| Crystal | Symmetry | Theory | Result |
|---|---|---|---|
| ErB2C2 | P4/mbm | DFT-r2SCAN | elastic constant C$_{11}$ 546 GPa; elastic constant C$_{12}$ 229 GPa; elastic constant C$_{13}$ 38.0 GPa; elastic constant C$_{33}$ 246 GPa; elastic constant C$_{44}$ 94.8 GPa; elastic constant C$_{66}$ 183 GPa |
| MgRhTeO$_6$ | No. 163 | DFT-HSE06 | computed direct gap E$_g$^dir 1.02 eV |
| HgCd$_2$O$_3$ | No. 44 | DFT-r2SCAN | optical dielectric constant (real part, 633 nm) 3.9; imaginary dielectric function ε$_2$(633 nm) 2.7 |
| Y$_5$Pd$_4$Cu | No. 123 | DFT-r2SCAN | enthalpy of formation -0.75 eV/atom |
| Na$_3$MnSiO$_4$(CO$_3$) | No. 11 | r2SCAN+U | enthalpy of formation -2.27 eV/atom |
| K$_2$CaZn$_2$O$_4$ | No. 12 | DFT-r2SCAN | potassium 3p occupation number per atom 6.0; mean energy of the filled potassium 3p states measured from the valence band edge -12.94 eV; zinc 3d occupation number per atom 9.9; mean energy of the filled zinc 3d states measured from the valence band edge -5.11 eV; oxygen 2p occupation number per atom 5.4; mean energy of the filled oxygen 2p states measured from the valence band edge -1.70 eV |
| La$_2$IrPd$_3$Sn$_4$ | No. 115 | DFT-r2SCAN | average atomic basin volume of lanthanum from Bader analysis 23.2 Å3; average atomic basin volume of iridium from Bader analysis 25.1 Å3; average atomic basin volume of palladium from Bader analysis 22.4 Å3; average atomic basin volume of tin from Bader analysis 21.7 Å3 |
| CuSbF$_5$ | No. 15 | r2SCAN+U+rVV10 | first-neighbor distance r(Cu–F) 1.90 Å; first-neighbor distance r(Sb–F) 1.96 Å |
| Ta2CrAl3 | R-3m | DFT-r2SCAN | site-averaged Cr spin moment (incl. induced contributions) 2.9 μ_B |
| MgGa$_2$S$_4$ | No. 111 | DFT-r2SCAN | electron band mass 0.26 mₑ |
| CuCr$_2$O$_5$ | No. 15 | r2SCAN+U | Cu magnetic moment -0.60 μ_B; Cr magnetic moment 1.78 μ_B |
| Ti$_2$W | No. 139 | DFT-r2SCAN | enthalpy of formation 0.06 eV/atom |
| Ca$_3$Cr$_2$Si$_4$O$_{14}$ | No. 15 | r2SCAN+U | electron effective mass along b 5.5 mₑ; electron mass parallel to the c-axis 25 mₑ |
| huntite-type CeSc$_3$(BO$_3$)$_4$ | - | r2SCAN+U | boron 2p occupation number per atom 1.0; mean energy of the filled boron 2p states measured from the valence band edge -6.35 eV; oxygen 2p occupation number per atom 4.9; mean energy of the filled oxygen 2p states measured from the valence band edge -4.65 eV |
| Y$_3$SnS$_2$ | No. 164 | DFT-r2SCAN | Y 4d contribution to N(E$_F$) in states per eV per Y atom 0.77; Sn 5s contribution to N(E$_F$) in states per eV per Sn atom 0.014; Sn 5p contribution to N(E$_F$) in states per eV per Sn atom 0.91; S 3p contribution to N(E$_F$) in states per eV per S atom 0.086 |
| BaGa2B2O7 | Cmcm | DFT-r2SCAN | average atomic basin volume of barium from Bader analysis 24.0 Å3; average atomic basin volume of gallium from Bader analysis 8.4 Å3; average atomic basin volume of boron from Bader analysis 1.5 Å3; average atomic basin volume of oxygen from Bader analysis 15.0 Å3 |
| La$_3$RhPd | No. 2 | DFT-r2SCAN | ρλ along the worst axis 30.1 ×10⁻¹⁶ Ω m² |
| Ca$_2$Ni$_6$P$_3$ | No. 189 | DFT-r2SCAN | lightness in the CIE L*a*b* color space 81; color coordinate a* -1; CIELAB b* -1; chroma (C*$_{ab}$) 2 |
| Co$_2$NiRh | No. 51 | DFT-r2SCAN | optical dielectric constant (real part, 633 nm) -13; imaginary dielectric function ε$_2$(633 nm) 26 |
| LiC4PN4F2 | Pbcm | DFT-r2SCAN | distance to the convex hull 553 meV/atom; cohesive energy 5.04 eV/atom; ρ 1.52 g/cm3 |
| ScTaAl4 | F-43m | DFT-r2SCAN | average partial charge on scandium by Bader partitioning 1.43 e; average partial charge on tantalum by Bader partitioning -0.13 e; average partial charge on aluminum by Bader partitioning -0.32 e |
| Bi$_2$ScO$_4$F | No. 123 | DFT-r2SCAN | enthalpy of formation -2.27 eV/atom |
| Ti$_2$MoAl$_3$ | No. 65 | DFT-r2SCAN | ħω_p 4.49 eV; r.m.s. Fermi speed 4.67 ×10⁵ m/s; ρ·λ 12.2 ×10⁻¹⁶ Ω m²; lowest plasma frequency ω$_p$ 3.79 eV; largest intraband plasma frequency 4.89 eV; product of resistivity and electron mean free path along the most favourable axis 10.8 ×10⁻¹⁶ Ω m² |
| V$_2$Co$_9$Al | No. 123 | DFT-r2SCAN | spectral extent of optical hyperbolicity 0.00 eV; average interband contribution to Im(ε) in the 800–2500 nm range 50 |
| YNiGe$_2$ | No. 71 | DFT-r2SCAN | lightness in the CIE L*a*b* color space 76; color coordinate a* -1; CIELAB b* 3; chroma (C*$_{ab}$) 3 |
| Y2NiAs | Amm2 | DFT-r2SCAN | absolute value of the nuclear quadrupole coupling constant of arsenic 41.0 MHz; frequency of the uppermost As NQR line 20.5 MHz |
| Ba2GaAsN | P21/m | r2SCAN+rVV10 | average interband contribution to Im(ε) in the 800–2500 nm range 5.0 |
| TaNb$_2$Pt$_3$ | No. 51 | DFT-r2SCAN | volume-normalized absorption cross section of a small nanosphere in water (400–700 nm) 13 μm²/μm³; volume-normalized absorption cross section of a small nanosphere in water (700–1350 nm) 3.4 μm²/μm³ |
| Cd(BF$_4$)Br | No. 12 | r2SCAN+rVV10 shifted to the HSE06 gap | E$_{onset}$ (direct absorption, α = 1/μm) 4.73 eV; computed energy difference ΔE (absorption onset minus band gap) 0.04 eV; E$_{onset}$ (direct absorption, α = 10/μm) 5.42 eV; direct-transition absorption coefficient α(589 nm) 0.00 per μm; theoretical maximum power conversion efficiency of a 0.5 μm thick solar cell from direct absorption 0.0 % |
| Lu$_2$Rh$_2$O$_7$ | No. 227 | DFT-r2SCAN | average partial charge on lutetium by Bader partitioning 2.24 e; average partial charge on rhodium by Bader partitioning 1.67 e; average partial charge on oxygen by Bader partitioning -1.12 e |
| Cr$_6$Ni$_{16}$Si$_7$ G phase | - | DFT-r2SCAN | enthalpy of formation -0.42 eV/atom |
| Zr$_2$Ni$_3$Rh$_3$ | No. 47 | DFT-r2SCAN | elastic constant C$_{44}$ 123 GPa; elastic constant C$_{55}$ 118 GPa; elastic constant C$_{66}$ 131 GPa |